Q: What does TASK give for hydrogen interstitial close to the amorphous HfO2/amorphous In2O3 interface (5.4 Å into the amorphous HfO2 from interface 2, bonded to 1 O at charge +1, bonded to 2 Hf at charge -1) (remark: one site in one model; shallow levels aren't counted)?
A: The stable charge state q for any EF in the a-In2O3 gap is 1 e.